First-principles data

At the PBEsol on HSE06 geometries level, a Ru_i center in monoclinic HfO2 (charge +1, spin 1/2, about Ci symmetry, nucleus: O with 4 Hf at 2.15 to 2.28 Å, 2.67 Å from the atom with the most spin, mean of 2 alike) (remark: the sign means little, as η is near 1) shows a quadrupole coupling eQVzz/h of ¹⁷O of 1.19 MHz.

At the r2SCAN on HSE06 geometries level, the N_O–F_i complex in low quartz (SiO2) (charge -1, spin 1/2, about C1 symmetry, nucleus: O with 2 Si at 1.61 to 1.62 Å, 2.8 Å from the atom with the most spin) shows a quadrupole coupling eQVzz/h of ¹⁷O of -5.38 MHz and a net spin on the atom (in its Voronoi cell) of 0.017 electrons.